DFT results

## HgTlCl (P4/nmm), (100) surface, 4.4 Å film
WC results
calculated lowest direct bandgap: 2.679 eV

## YSc4AlN6 (C2/m, monoclinic), (100) surface plane, 9.5 Å thick film
mTASK results
remark: doubtful: the cell's symmetry or starting geometry may have kept it from a lower structure
calculated lowest direct bandgap: 1.471 eV

## AgGaSTe (Cc), (010) surface, 4.2 Å film
HSE results
calculated lowest direct bandgap: 3.067 eV

## BaAl2Ti2O8 (P-3), (10-11) surface, 12.3 Å film
HSEsol+SOC results
calculated lowest direct bandgap: 5.790 eV

## Tl2Pb2Se3 (C2/m)
HISS results
calculated lowest direct bandgap: 1.346 eV

## ScGaN2 (R-3m, rhombohedral)
HSE results
calculated lowest direct bandgap: 4.219 eV

## RbCaCl3 (P4/mbm), (101) surface, 4.4 Å film
DFT-LDA results
calculated lowest direct bandgap: 4.924 eV

## wolframite indium orthotantalate (P2/c, monoclinic)
HSEsol results
calculated lowest direct bandgap: 5.403 eV

## KLiO (Cmce, orthorhombic)
HSE results
calculated lowest direct bandgap: 4.007 eV

## La2OS2 (Cmc21, orthorhombic), (010) surface plane, 7.6 Å thick film
MVS results
calculated lowest direct bandgap: 2.798 eV

## palladium(II) selenite (C2/m, monoclinic), free-standing 2D crystal, thickness of 3 layers
HISS results
calculated lowest direct bandgap: 3.325 eV
hole effective mass (harmonic mean over directions): 2.101 m0

## ReGaSi (P4/nmm, tetragonal)
HSEsol results
calculated lowest direct bandgap: 1.376 eV